Computed values

We ran r²SCAN on r²SCAN+rVV10 geometries on a surface In atom (bonded to 4 O; 4.3 Å below the adsorbate-free surface's top heavy atom) beside the adsorbed product of the step O-H* + O-AlMe(OiPr)* → (O)2Al(OiPr)* + CH4 (earlier: AlMe2(OiPr) monomer binds at O-H and loses Me as CH4) on amorphous InGaZnO4 with 6.9 OH groups/nm² (coverage 0.86 × 10¹⁴ cm⁻²) (remark: one small patch, and a learned potential made the glass; the surface is metastable, as it has a lower form; the product may have lower forms) and found that its ground-state q_Bader(In) is 1.86 e and its final-state Bader charge of In, including the core-hole charge is 2.28 e. When an In atom (in CH4InO; bonded to O and C, and to 2 O of the surface) of the adsorbed product of the step O-InMe2* + H2O → O-InMe(OH)* + CH4 (earlier: InMe3 binds at O-H and loses Me as CH4) on hydroxylated rutile-phase SnO2(110) with 4.7 on-top OH and 4.7 bridging OH per square nanometre (coverage 0.78 × 10¹⁴ cm⁻²) is calculated with r²SCAN on r²SCAN+rVV10 geometries (remark: the product may have lower forms), the ground-state q_Bader(In) is 1.63 e, the final-state Bader charge of In, including the core-hole charge is 2.06 e and the adsorbate Bader electron gain in the core-hole state (overstates charge transfer) is 0.27. We ran r²SCAN on r²SCAN+rVV10 geometries on a surface In atom (bonded to 3 P, and to Cl of the adsorbate; 0.3 Å below the adsorbate-free surface's top heavy atom) beside reacted Si2Cl6 (split into Cl5Si2 (on P) and Cl (on In)) on clean (110) surface of InP (coverage 0.68 × 10¹⁴ cm⁻²) (remark: other products may be lower) and found that its ground-state q_Bader(In) is 1.09 e and its final-state Bader charge of In, including the core-hole charge is 1.28 e. When an In atom (bonded to 3 C, and to O of the surface) of intact adsorbed InMe3 on α-quartz SiO2(10-10) with 7.6 vicinal silanols per nm² (coverage 0.76 × 10¹⁴ cm⁻²) is calculated with r²SCAN on r²SCAN+rVV10 geometries, the ground-state q_Bader(In) is 1.28 e, the final-state Bader charge of In, including the core-hole charge is 1.66 e and the adsorbate Bader electron gain in the core-hole state (overstates charge transfer) is 0.09.